Simulation summary

InMg$_2$NaSe$_4$ [Ama2, #40] / r2SCAN meta-GGA / effective mass of electrons 0.20 m₀
NbTa$_5$ [P$\bar{3}$m1, #164], uniaxially strained by -1.5% along [0001] / SevenNet-l3i5 (machine-learned potential) / V/N 18.3 Å^3/atom
Y$_6$As$_5$S [C2/m, #12], +1% (001) biaxial strain / SevenNet-0 (machine-learned potential) / V/N 24.6 Å^3/atom
Al$_5$Pt$_2$Ti [P2/m, #10] / r2SCAN meta-GGA / D(E) averaged from about 0.2 eV below to about 0.2 eV above E$_F$ 0.487 states/eV per atom
Hf$_3$CN$_2$ [C2/m, #12], C2/m site ordering, fraction of unlike pairs = 50% / PET-OMat-S (machine-learned potential) / V/N 12.0 Å^3/atom
Ti$_4$Sn$_3$SrO$_{12}$ [Amm2, #38] / MVS (remark: doubtful) / effective mass of electrons 1.33 m₀
V$_7$Nb$_6$ [R$\bar{3}$m, #166] / r2SCAN meta-GGA / theoretical band gap E$_g$ 0.00 eV
Hg$_2$SrP$_2$ [P$\bar{3}$m1, #164] / r2SCAN meta-GGA / D(E) averaged from about 0.2 eV below to about 0.2 eV above E$_F$ 0.041 states/eV per atom
Hf2FeSi [Amm2] / r2SCAN meta-GGA (remark: doubtful: the cells may be in different spin or electronic states, so their differences needn't come from the stated change) / V/N 16.6 Å^3/atom
FeTaAs [P$\bar{6}$2m, #189] / PET-OMat-S (machine-learned potential) / G$_{VRH}$ 73.48 GPa / modulus of elasticity (Hill average) 196.6 GPa / elastic stiffness c11 292.5 GPa / elastic stiffness c12 136.7 GPa / elastic stiffness c13 171.4 GPa / elastic stiffness c33 271.5 GPa
Sn$_4$Se$_3$Te$_5$, 2D sheet / r2SCAN meta-GGA / theoretical band gap E$_g$ 0.00 eV
Cd$_2$Pd$_5$Ag [I4/mmm, #139] / r2SCAN meta-GGA (remark: doubtful) / unit-cell parameter c 7.509 Å
Zn$_2$AgSc$_3$ [P$\bar{3}$m1, #164] / r2SCAN meta-GGA / D(E) averaged from about 0.2 eV below to about 0.2 eV above E$_F$ 0.734 states/eV per atom
Sn$_3$Co$_2$Y$_3$ [C2/m, #12], -0.75% (001) biaxial strain / MACE-MPA-0 (machine-learned potential) / strain energy 1.187 meV per atom / direction-averaged in-plane stress σ$_{ip}$ (positive for tension) -1.138 GPa
VMnCsCl$_6$ [P312, #149] / r2SCAN meta-GGA / total magnetic moment per atom 0.78 μB/atom
GaIrTiBa [F$\bar{4}$3m, #216] / PET-OMAD-S (machine-learned potential) / V/N 18.9 Å^3/atom
samarium oxyfluoride (SmOF) [P4/nmm, #129] / r2SCAN meta-GGA / theoretical band gap E$_g$ 0.95 eV
Ga4Al3SbAs6 [R3m] / DFT (PBEsol) / ΔE$_f$ -0.30 eV atom⁻¹
NbBaS$_3$ [Pm$\bar{3}$m, #221] / AM05 / V/N 22.7 Å^3/atom
UPAs [P4/nmm] / DFT (PBEsol) / total magnetic moment per atom 0.44 μB/atom
L10 NiCo, initial space group Cmmm / LAK (remark: doubtful: it includes the strain energy of another functional's geometry) / ΔE$_f$ 0.01 eV atom⁻¹
CoErC [P4$_2$/mmc, #131], uniaxial [100] strain of +1.6%, laterally clamped / MACE-MPA-0 (machine-learned potential) / strain energy 4.086 meV per atom / tension-positive uniaxial stress 5.441 GPa
LuLiO$_2$ [I4$_1$/amd, #141], -0.75% (110) biaxial strain / TASK / theoretical E$_g$^dir 6.160 eV
Ti2Ta2Nb2C3 [C2/m] / DFT (PBEsol) / D(E) averaged from about 0.2 eV below to about 0.2 eV above E$_F$ 0.482 states/eV per atom